{"compound": "missing O atom near the interface of amorphous HfO2 with amorphous SiO2, atomistic model 2", "system": "1.8 Å into the amorphous HfO2 from interface 1, total charge 0, reaction: among the atoms of the O vacancy + H2, a step that breaks Hf-O, Hf-O, Hf-H, Hf-H, Hf-O and Hf-O and forms Hf-H, Hf-H, Hf-O and Hf-H", "method": "RPBE", "remark": "one path at one site in one model; not checked against measurements", "reaction energy (negative = exothermic) [eV]": -0.58}
{"compound": "an O vacancy near the interface of SiO2 on the polar faces of 4H-SiC", "system": "3.1 Å into the amorphous SiO2 from interface 1, the Si face, (0001), of 4H-SiC against SiO2, total charge 0, reaction: Si-Si + NH3 → Si-NH2 + H-Si", "method": "DFT-r2SCAN", "remark": "one path at one site in one model; the bonds that change differ from those named; an end point may not be fully relaxed; the reactants have a lower arrangement; the products have a lower arrangement; not checked against measurements", "reaction energy (negative = exothermic) [eV]": -0.90}
{"compound": "a regular O atom near the interface of Al2O3 on As-terminated In0.5Ga0.5As(001)", "system": "1.5 Å into the amorphous Al2O3 from interface 1, the upper As-terminated (001) face of In0.5Ga0.5As against Al2O3, total charge +1, reaction: H in a bond of the channel → H on the interface's O", "method": "DFT-HSE06", "remark": "one path at one site in one model; an end point may not be fully relaxed; the path dips below its start; the reactants have a lower arrangement; not checked against measurements", "reaction energy (negative = exothermic) [eV]": -0.57}
{"compound": "O vacancy near the a-HfO2/monolayer-MoS2 interface", "system": "3.1 Å into the amorphous HfO2 from interface 1, total charge +2, reaction: among the atoms of H in the O vacancy + H on a nearby anion, a step that breaks O-H and forms Hf-H, O-H and O-H", "method": "HSE06+D3(BJ)", "remark": "one path at one site in one model; not checked against measurements", "reaction energy (negative = exothermic) [eV]": 0.31}